Q: What does SevenNet-l3i5 (machine-learned potential) give for CrGa12 (Im-3)?
A: The formation enthalpy is 0.0 eV atom⁻¹.